crystal & system & method & remark & ground-state QTAIM charge of C [e] & q$_{Bader}$(C) with the core hole (hole charge included) [e] & ΔN$_{Bader}$ of the adsorbate (core-hole state minus ground state, overestimates charge transfer) \\
\hline
clean (110) surface of tungsten & C atom (in C2H5; bonded to 2 H and C, and to 3 W of the surface) of reacted ZnEt2 (split into C2H5Zn (on W) and C2H5 (on W)), adsorbed at a surface density of 0.88 × 10¹⁴ per cm² & r²SCAN on r²SCAN+rVV10 geometries & other products may be lower & -0.53 & -1.24 & 0.67 \\